| Compound | Space group | System | Theory | Remark | E_surf [J m⁻²] |
|---|---|---|---|---|---|
| CaSiP₂ (1 0 0) surface | P4₁2₁2 | - | DFT (r2SCAN) | - | 0.88 |
| Ta8Zn | I4/mmm | (301) surface | DFT (r2SCAN) | - | 2.54 |
| Mn₂SiS₄ olivine (1 0 0) surface | - | - | DFT (r2SCAN) | - | 0.33 |
| NaCl-type SrSe (1 0 0) surface | - | - | DFT (r2SCAN) | - | 0.41 |
| Ni4AuAl3 | P4/mmm | (100) surface, no spin | DFT (r2SCAN) | - | 1.83 |
| CaMg₂P₂ (0001) surface | P3̄m1 | - | DFT (r2SCAN) | - | 0.77 |
| MgHg2 | I4/mmm | (211) surface | DFT (PBEsol) | - | 0.59 |
| Li₃Sb₁₇S₂₇ (1 0 0) surface | P1 | - | r2SCAN+rVV10 | - | 0.34 |
| Cu₅Sn₂Te₇ (1 1 2) surface | C2 | - | DFT (r2SCAN) | - | 0.37 |
| CrB-type VB | Cmcm | (111) surface | r2SCAN+rVV10 | - | 3.83 |
| PbLa₂O₂ (1 0 3) surface | I4/mmm | - | DFT (r2SCAN) | - | 0.61 |
| GaGeSb (011̄1) surface | P3̄m1 | - | r2SCAN+rVV10 | - | 0.79 |
| Y₃CuGe₂ (1 0 1) surface | Pnma | - | r2SCAN+rVV10 | - | 1.31 |
| ScPtAl5 | P4/mmm | (001) surface | DFT (r2SCAN) | - | 1.36 |
| Co₃Al₂B₂ (1 0 1) surface | Cmmm | - | r2SCAN+rVV10 | - | 2.07 |
| NiAs-type TiSb (112̄4) surface | - | - | DFT (PBEsol) | - | 1.34 |
| CuAu-I ordered InGaAs₂ (1 1 0) surface | P4̄m2 | - | DFT (r2SCAN) | - | 0.77 |
| Nb₃Zn₃N (3 1 1) surface | Fd3̄m | - | DFT (r2SCAN) | - | 2.28 |
| Ca₄PtO₆ (112̄0) surface | R3̄c | - | DFT (r2SCAN) | - | 0.99 |
| LiSc₁₆Co₂₄Ir₇ (1 0 1̄) surface | C2/m | - | DFT (r2SCAN) | - | 2.02 |
| Hf₃TaAl₂C₂ (101̄1) surface | P3m1 | - | DFT (r2SCAN) | - | 2.24 |
| Zr₂PdGa₃ (0 0 1) surface | Cm | - | DFT (r2SCAN) | - | 1.50 |
| BiRhSe (2 1 1) surface | P2₁3 | - | DFT (r2SCAN) | may be polar | 1.04 |
| Co₃Ir₅ (2 2 1) surface | C2/c | - | DFT (r2SCAN) | - | 2.46 |
| Ba₉Sc₂Si₆O₂₄ (0001) surface | R3̄ | - | DFT (r2SCAN) | may be polar | 0.85 |
| NdGaTe2 | Pmc21 | (001) surface | r2SCAN+rVV10 | - | 0.63 |
| NiMn₂S₄ (1 0 0) surface | Fd3̄m | - | DFT (r2SCAN) | - | 0.49 |
| CaPdPb (2 1 0) surface | Pnma | - | r2SCAN+rVV10 | - | 0.90 |
| PbCd2O4 | Pbam | (100) surface | DFT (r2SCAN) | - | 1.10 |
| La3Pd4Zn4 | Immm | (114) surface | DFT (PBEsol) | - | 1.08 |
| TlMo3Te3 | P63/m | (10-10) surface | r2SCAN+rVV10 | - | 0.27 |
| Bi2SeS5 | Cmcm | (110) surface | r2SCAN+rVV10 | - | 0.16 |